When the gas-phase dissociation YH(NEtMe)2⁻ → Y(NEtMe)2⁻ + H is calculated with ωB97M-V//ωB97X-D3(BJ) (remark: not checked against measurements), the D(0 K) is 2.81 eV. We ran rev-vdW-DF2 on the band of the rock of CH2 bonded to C and Si (mixed with the Si-C stretch of CH2 bonded to C and Si; the lower in wavenumber of 2 such; one mode per cell) at the reacting site after the step O-H* + Si(nPr)Cl3 → O-Si(nPr)Cl2* + HCl on α-Al₂O₃(0001) (hydroxylated, bridging OH: 15.3 nm⁻²) (simulation cell of 1.4 nm²) (remark: such values missed their lab check in r2SCAN+rVV10; the product may have lower forms) and found that its vibrational frequency in the harmonic approximation is 724 cm^-1. We ran HSE06-D3//r²SCAN+rVV10 on CoCp2 adsorbed on bare β-Ga2O3(010) (coverage 0.73 per nm², intact) (remark: not checked against measurements; the surface is metastable, as it has a lower form; at best metastable, as a reacted form is lower in r2SCAN+rVV10) and found that its adsorption energy, defined as E(adsorbate/surface) − E(surface) − E(free adsorbate) is -1.44 eV. We ran rev-vdW-DF2//r²SCAN+rVV10 on the etch step (*O)SiF3 + HF(g) + HF(g) → *OH + HF(g) + SiF4(g) (HF breaking the last Si-O back bond, with a second HF as the proton's relay; once the site has reacted with 2 HF) on hydroxylated (101) surface of α-cristobalite SiO₂ with 4.9 single silanol groups nm⁻² (cell area 1.63 nm²) (remark: r2SCAN+rVV10 missed its lab check on barriers; a higher saddle may lie on the way; the saddle covers only a later part of the step) and found that its E(TS) − E(adsorbed state) is 1.42 eV and its saddle-point energy relative to the separated reactants is 0.16 eV. We ran HSE06 on r²SCAN geometries on an O atom (bonded to 2 In, 1 Ga and 1 Zn; 2.77 Å from the defect) at an O vacancy (charge 0; the missing O was bonded to 2 In and 1 Zn; nearest metals Zn at 1.3 Å, In at 2.1 Å, In at 2.2 Å, Ga at 2.9 Å and Ga at 3.0 Å) in In-Ga-Zn oxide (amorphous, 2:1:3 metal atomic ratio) (remark: such values missed their lab check; a learned potential made the glass; the sign means little, as η is near 1) and found that its NQCC C_Q for ¹⁷O is 3.46 MHz. When the reaction AlMe2(OiPr) → AlMe(OiPr)* + Me* (dissociative adsorption) on bare amorphous InGaZnO4 (1.16 nm² cell) is calculated with transition-state theory on RPBE//r²SCAN+rVV10 (remark: r2SCAN+rVV10 missed its lab check on barriers; a lower path may exist; one patch of a glass that a learned potential made), the log10(k/s⁻¹) from the adsorbed state at 100 °C is -0.7, the log10(k/s⁻¹) from the adsorbed state at 200 °C is 1.9, the log10(k/s⁻¹) from the adsorbed state at 300 °C is 3.7 and the log10(k/s⁻¹) from the adsorbed state at 400 °C is 4.9. We ran r²SCAN+rVV10 on a surface O atom (bonded to 3 In, and to Ga of the adsorbate; 0.4 Å below the adsorbate-free surface's top heavy atom) beside the adsorbed product of the step O-GaEt2* + H2O → O-GaEt(OH)* + C2H6 (earlier: GaEt3 binds at O-H and loses Et as C2H6) on hydroxylated (111)-oriented slab of bixbyite In₂O₃ with 3.4 bridged OH groups per nm² (adsorbate coverage of 0.56 per nm²) (remark: the product may have lower forms) and found that its shortest O–In bond length is 2.16 Å, its length of the longest oxygen–indium bond is 2.35 Å and its surface–adsorbate O–Ga bond length is 1.87 Å. We ran RPBE ΔSCF on r²SCAN+rVV10 geometries on a W atom (in Cl3W; bonded to 3 Cl, and to 3 Pt of the surface) of the adsorbed product of the step WCl4* → WCl3* + Cl* (earlier: WCl5 dissociates at its bond to Cl) on bare (111)-oriented platinum surface (adsorbate coverage of 0.94 per nm²) (remark: not checked against measurements; the program warned about the relaxation's electronic state; the product may have lower forms; less sure for a transition metal in a compound) and found that its W 4f7/2 BE shift from W with 6 bonded F neighbors in WF₆ vapor (WF of the adsorbate-free surface added) is -6.65 eV. When silicon nitride Si-N scission by OH⁻ with N(CH₃)₄⁺ (aqueous, cluster model Si(NH₂)(OH)₂-N(SiH₃)₂) (extra explicit H2O: 3, etchant: 1 mol/L, preassociated, mechanism: associative) is calculated with ωB97M-V/C-PCM//B3LYP-D4 (remark: this method missed its lab check; the change with temperature is unreliable; ωB97M-V's Si-N barriers are far below those from measured etch rates), the log10 of the reaction rate per bond in 1/s from the Eyring equation at 80 °C with the preassociated etchant complex at 1 M is 3.6. We ran CCSD(T)//ωB97X-D3(BJ) on the gas-phase dissociative ionization e⁻ + ZnEt(iPr) → Zn(iPr) + C2H5⁺ + 2 e⁻ (remark: not checked against measurements) and found that its thermochemical threshold at 0 K is 10.94 eV. When an O atom (bonded to 3 In and 1 Zn; 3.93 Å from the defect) at interstitial H (charge -1; as H on metal; nearest metals In at 1.8 Å, In at 1.9 Å, Zn at 2.9 Å, Zn at 3.0 Å and Zn at 3.2 Å) in amorphous In-Zn oxide (In:Zn = 1:1) is calculated with HSE06 on r²SCAN geometries (remark: such values missed their lab check; a learned potential made the glass; usually not the lowest form at this charge), the NQCC C_Q for ¹⁷O is 1.52 MHz. We ran rev-vdW-DF2 on Mo((CH3)3CN)2(N(CH3)2)2 adsorbed on Mo(110) precovered with 4.6 CO per nm² (1.75 nm² cell) and found that its nearest-neighbor distance from adsorbate Mo to surface Mo is 2.66 Å, its shortest interfacial N–Mo bond, adsorbate N to surface Mo is 1.96 Å, its length of the longest C-C bond within the adsorbed species is 1.55 Å, its d_max(Mo-N) within the adsorbate is 2.17 Å and its d_max(C-N) within the adsorbate is 1.50 Å. We ran r²SCAN+rVV10 on Si(100)-(2×1), with one Br on each dimer atom, after replacing 5.1 Br per nm² by F (1.18 nm² cell) (remark: from a provisional projection) and found that its mean ICOHP per F-Si bond, added F with 1 Si neighbors is -8.15 eV and its avg. F-Si bond order from ICOBI, added F on 1 Si is 0.67. When a defect pair of niobium replacing hafnium and an interstitial nitrogen atom (Nb(Hf)–Nᵢ) in m-hafnia (minimum-energy configuration at every charge state) is calculated with HSE06 (remark: the pair may not be bound; the supercell may bias an open shell's anisotropy; not checked against measurements), the (+3/+2) charge transition level above the VBM at -1.5% hydrostatic volume change is 1.574 eV, the (+3/+2) charge transition level above the VBM at +1.5% hydrostatic volume change is 1.629 eV, the defect level E(+3/+2) − Ev, (001) biaxial strain of -2% is 1.667 eV, the defect level E(+3/+2) − Ev, (001) biaxial strain of +2% is 1.606 eV, the ε(+3/+2) − E_VBM under [100] uniaxial stress at -1% strain is 1.601 eV and the ε(+3/+2) − E_VBM under [100] uniaxial stress at +1% strain is 1.585 eV. We ran PBEsol on r²SCAN+rVV10 geometries on a shorted MFM stack of RuAl(110)/o-Hf₀.₅Zr₀.₅O₂(001) (Pca21)/RuAl(110) (8 cation planes thick, ordered alloy, CsCl-type RuAl strained to fit the film, abrupt single-domain model, polarization counted from cubic fluorite, with 1/2 H added for each outermost cation at its top interface) (remark: not checked against measurements; such voltages were far off in lab checks, mostly with the wrong sign) and found that its internal bias voltage at zero displacement field (top minus bottom electron barrier height) is 0.05 V. We ran rev-vdW-DF2 on SiH₃N(CH₃)₂ on Si-terminated TaSi₂(101̄2) with 7.9 preadsorbed CH₃ per nm² (A = 1.53 nm²) (remark: this method missed its lab check on clean surfaces; the surface itself rearranges; an adsorbed state may be short-lived; it may split as it lands; the layer has a lower arrangement that the search missed) and found that its energy of adsorption (negative = exothermic) is -0.48 eV.